RPBE predicts that pseudomorphic Ta on Au(111) (remark: the same calculation in r2SCAN+rVV10 missed its lab check on wetting) has an energy per atom to add ML 1, referenced to strain-free bulk metal (negative if wetting) of 1.00 eV, a layer-resolved formation energy per atom, ML 2, relative to unstrained bulk metal of -0.19 eV, a layer-resolved formation energy per atom, ML 3, relative to unstrained bulk metal of 0.10 eV, a Δγ = (EML/sub − E_sub − N E_bulk)/A of 2.10 J/m2, a −E_ads per atom for the first monolayer, relative to free atoms (positive = bound) of 6.47 eV and an energy per atom to bury the first monolayer beneath the top substrate layer of -0.99 eV. r2SCAN+rVV10 gives pseudomorphic W on Os(0001) (remark: this method missed its lab check on wetting) an energy per atom to add ML 1, referenced to strain-free bulk metal (negative if wetting) of 0.25 eV, a layer-resolved formation energy per atom, ML 2, relative to unstrained bulk metal of 0.42 eV, a layer-resolved formation energy per atom, ML 3, relative to unstrained bulk metal of 0.48 eV, a Δγ = (EML/sub − E_sub − N E_bulk)/A of 0.62 J/m2, a −E_ads per atom for the first monolayer, relative to free atoms (positive = bound) of 8.10 eV and an energy per atom to bury the first monolayer beneath the top substrate layer of -0.22 eV. rev-vdW-DF2 gives Au on Ti(0001) in pseudomorphic registry (remark: the same calculation in r2SCAN+rVV10 missed its lab check on wetting; the slab's magnetism may be an artefact) an energy per atom to add ML 1, referenced to strain-free bulk metal (negative if wetting) of -0.88 eV, a layer-resolved formation energy per atom, ML 2, relative to unstrained bulk metal of -0.10 eV, a layer-resolved formation energy per atom, ML 3, relative to unstrained bulk metal of 0.07 eV, a Δγ = (EML/sub − E_sub − N E_bulk)/A of -1.92 J/m2, a −E_ads per atom for the first monolayer, relative to free atoms (positive = bound) of 4.25 eV and an energy per atom to bury the first monolayer beneath the top substrate layer of 0.64 eV. PBEsol predicts that Zn on Ta(100) in pseudomorphic registry (remark: the same calculation in r2SCAN+rVV10 missed its lab check on wetting) has an energy per atom to add ML 1, referenced to strain-free bulk metal (negative if wetting) of -0.74 eV, a layer-resolved formation energy per atom, ML 2, relative to unstrained bulk metal of -0.07 eV, a layer-resolved formation energy per atom, ML 3, relative to unstrained bulk metal of 0.02 eV, a Δγ = (EML/sub − E_sub − N E_bulk)/A of -1.09 J/m2, a −E_ads per atom for the first monolayer, relative to free atoms (positive = bound) of 2.32 eV and an energy per atom to bury the first monolayer beneath the top substrate layer of 1.50 eV. r2SCAN+rVV10 predicts that an epitaxial Mo film lattice-matched in plane to the bare MgO(100) substrate (remark: this method missed its lab check on wetting) has an energy per atom to add ML 1, referenced to strain-free bulk metal (negative if wetting) of 3.11 eV, a layer-resolved formation energy per atom, ML 2, relative to unstrained bulk metal of -0.16 eV, a layer-resolved formation energy per atom, ML 3, relative to unstrained bulk metal of 0.43 eV, a Δγ = (EML/sub − E_sub − N E_bulk)/A of 5.67 J/m2 and a −E_ads per atom for the first monolayer, relative to free atoms (positive = bound) of 2.88 eV. PBEsol gives Ag on Ir(110) in pseudomorphic registry (remark: the same calculation in r2SCAN+rVV10 missed its lab check on wetting) an energy per atom to add ML 1, referenced to strain-free bulk metal (negative if wetting) of -0.62 eV, a layer-resolved formation energy per atom, ML 2, relative to unstrained bulk metal of -0.03 eV, a layer-resolved formation energy per atom, ML 3, relative to unstrained bulk metal of 0.01 eV, a Δγ = (EML/sub − E_sub − N E_bulk)/A of -0.96 J/m2, a −E_ads per atom for the first monolayer, relative to free atoms (positive = bound) of 3.71 eV and an energy per atom to bury the first monolayer beneath the top substrate layer of 1.94 eV. PBEsol predicts that Au on Pd(100) in pseudomorphic registry (remark: the same calculation in r2SCAN+rVV10 missed its lab check on wetting; the program warned about an electronic state) has an energy per atom to add ML 1, referenced to strain-free bulk metal (negative if wetting) of -0.45 eV, a layer-resolved formation energy per atom, ML 2, relative to unstrained bulk metal of 0.00 eV, a Δγ = (EML/sub − E_sub − N E_bulk)/A of -0.95 J/m2, a −E_ads per atom for the first monolayer, relative to free atoms (positive = bound) of 4.18 eV and an energy per atom to bury the first monolayer beneath the top substrate layer of 0.33 eV. r2SCAN+rVV10 gives Pt on Ta(110) in pseudomorphic registry (remark: this method missed its lab check on wetting) an energy per atom to add ML 1, referenced to strain-free bulk metal (negative if wetting) of -1.32 eV, a layer-resolved formation energy per atom, ML 2, relative to unstrained bulk metal of 0.40 eV, a layer-resolved formation energy per atom, ML 3, relative to unstrained bulk metal of 0.24 eV, a Δγ = (EML/sub − E_sub − N E_bulk)/A of -2.75 J/m2, a −E_ads per atom for the first monolayer, relative to free atoms (positive = bound) of 7.43 eV and an energy per atom to bury the first monolayer beneath the top substrate layer of 0.66 eV. rev-vdW-DF2 predicts that Os on Ir(111) in pseudomorphic registry (remark: the same calculation in r2SCAN+rVV10 missed its lab check on wetting) has an energy per atom to add ML 1, referenced to strain-free bulk metal (negative if wetting) of 0.37 eV, a layer-resolved formation energy per atom, ML 2, relative to unstrained bulk metal of -0.13 eV, a layer-resolved formation energy per atom, ML 3, relative to unstrained bulk metal of -0.01 eV, a Δγ = (EML/sub − E_sub − N E_bulk)/A of 0.92 J/m2, a −E_ads per atom for the first monolayer, relative to free atoms (positive = bound) of 8.34 eV and an energy per atom to bury the first monolayer beneath the top substrate layer of -0.38 eV. PBEsol gives Ru on Re(0001) in pseudomorphic registry (remark: the same calculation in r2SCAN+rVV10 missed its lab check on wetting) an energy per atom to add ML 1, referenced to strain-free bulk metal (negative if wetting) of -0.29 eV, a layer-resolved formation energy per atom, ML 2, relative to unstrained bulk metal of 0.30 eV, a layer-resolved formation energy per atom, ML 3, relative to unstrained bulk metal of 0.02 eV, a Δγ = (EML/sub − E_sub − N E_bulk)/A of -0.72 J/m2, a −E_ads per atom for the first monolayer, relative to free atoms (positive = bound) of 8.06 eV and an energy per atom to bury the first monolayer beneath the top substrate layer of 0.27 eV. PBEsol gives pseudomorphic Cu on Os(0001) (remark: the same calculation in r2SCAN+rVV10 missed its lab check on wetting) an energy per atom to add ML 1, referenced to strain-free bulk metal (negative if wetting) of -0.24 eV, a layer-resolved formation energy per atom, ML 2, relative to unstrained bulk metal of 0.05 eV, a layer-resolved formation energy per atom, ML 3, relative to unstrained bulk metal of 0.09 eV, a Δγ = (EML/sub − E_sub − N E_bulk)/A of -0.60 J/m2, a −E_ads per atom for the first monolayer, relative to free atoms (positive = bound) of 4.32 eV and an energy per atom to bury the first monolayer beneath the top substrate layer of 1.11 eV. RPBE gives Pt on Au(100) in pseudomorphic registry (remark: the same calculation in r2SCAN+rVV10 missed its lab check on wetting) an energy per atom to add ML 1, referenced to strain-free bulk metal (negative if wetting) of 0.71 eV, a layer-resolved formation energy per atom, ML 2, relative to unstrained bulk metal of 0.02 eV, a layer-resolved formation energy per atom, ML 3, relative to unstrained bulk metal of -0.01 eV, a Δγ = (EML/sub − E_sub − N E_bulk)/A of 1.30 J/m2, a −E_ads per atom for the first monolayer, relative to free atoms (positive = bound) of 4.12 eV and an energy per atom to bury the first monolayer beneath the top substrate layer of -0.52 eV. PBEsol gives Pd on Al(110) in pseudomorphic registry (remark: the same calculation in r2SCAN+rVV10 missed its lab check on wetting) an energy per atom to add ML 1, referenced to strain-free bulk metal (negative if wetting) of -1.37 eV, a layer-resolved formation energy per atom, ML 2, relative to unstrained bulk metal of 0.11 eV, a layer-resolved formation energy per atom, ML 3, relative to unstrained bulk metal of 0.07 eV, a Δγ = (EML/sub − E_sub − N E_bulk)/A of -1.92 J/m2, a −E_ads per atom for the first monolayer, relative to free atoms (positive = bound) of 5.81 eV and an energy per atom to bury the first monolayer beneath the top substrate layer of -0.04 eV. r2SCAN+rVV10 gives pseudomorphic Re on Cu(100) (remark: this method missed its lab check on wetting; a stack has a lower form in a 2×2 cell) an energy per atom to add ML 1, referenced to strain-free bulk metal (negative if wetting) of 1.21 eV, a layer-resolved formation energy per atom, ML 2, relative to unstrained bulk metal of 0.88 eV, a layer-resolved formation energy per atom, ML 3, relative to unstrained bulk metal of 0.39 eV, a Δγ = (EML/sub − E_sub − N E_bulk)/A of 3.07 J/m2, a −E_ads per atom for the first monolayer, relative to free atoms (positive = bound) of 6.75 eV and an energy per atom to bury the first monolayer beneath the top substrate layer of -0.34 eV. rev-vdW-DF2 gives Fe on Ag(100) in pseudomorphic registry (remark: the same calculation in r2SCAN+rVV10 missed its lab check on wetting) an energy per atom to add ML 1, referenced to strain-free bulk metal (negative if wetting) of 1.50 eV, a layer-resolved formation energy per atom, ML 2, relative to unstrained bulk metal of -0.14 eV, a layer-resolved formation energy per atom, ML 3, relative to unstrained bulk metal of 0.07 eV, a Δγ = (EML/sub − E_sub − N E_bulk)/A of 2.85 J/m2, a −E_ads per atom for the first monolayer, relative to free atoms (positive = bound) of 3.53 eV and an energy per atom to bury the first monolayer beneath the top substrate layer of -0.54 eV. PBEsol gives Nb on Fe(100) in pseudomorphic registry (remark: the same calculation in r2SCAN+rVV10 missed its lab check on wetting) an energy per atom to add ML 1, referenced to strain-free bulk metal (negative if wetting) of -0.19 eV, a layer-resolved formation energy per atom, ML 2, relative to unstrained bulk metal of 0.15 eV, a layer-resolved formation energy per atom, ML 3, relative to unstrained bulk metal of 0.19 eV, a Δγ = (EML/sub − E_sub − N E_bulk)/A of -0.39 J/m2 and an energy per atom to bury the first monolayer beneath the top substrate layer of 0.35 eV.